Calculated properties

[hybrid DFT (HSE06)] In3GaN4 [Pmn21]: calculated Eg = 1.16 eV
[DD-r2SCANH with spin-orbit coupling] Zn2TeS [Cm]: calculated Eg = 2.35 eV; vs expt.: ZnS0.5Te0.5 (alloy): band gap = 2.36 eV
[r2SCAN+rVV10] BeSi2Te [R3m]: calculated Eg = 0.54 eV
[DFT (r2SCAN)] CoInGa2(BO3)4 [R-3]: calculated Eg = 2.23 eV
[r2SCAN+rVV10] Tb2Se3 [Fddd] (remark: 4f levels left out): calculated Eg = 1.60 eV
[hybrid DFT (HSE06)] Sr16UTa6TcO24N8 [P2]: calculated Eg = 2.17 eV
[hybrid DFT (HSE06)] GeSi9 [I-4]: calculated Eg = 1.11 eV
[r2SCANh] ZnGa14GeN16 [P-42m]: calculated Eg = 2.87 eV
[r2SCAN+U] HgCrO4 [I41/amd]: calculated Eg = 2.13 eV
[hybrid DFT (HSE06)] Cs12Ag5Bi6CuBr36 [C2/m]: calculated Eg = 2.32 eV
[hybrid DFT (HSE06)] LaNiN3 [C2/m]: calculated Eg = 1.10 eV
[HSE06+D3] Mg5Te4Se [R3m]: calculated Eg = 1.63 eV
[r2SCAN+rVV10] Ca8O7(O2) [Immm]: calculated Eg = 3.97 eV
[hybrid DFT (HSE06)] CaSc22TcSe24S24 [P1]: calculated Eg = 1.14 eV
[an optimally tuned hybrid with spin-orbit coupling] (H3O)8NiSn3Cl24·32H2O [P-1]: calculated Eg = 3.42 eV
[hybrid DFT (HSE06)] BaGe4O9 [Pca21]: calculated Eg = 5.17 eV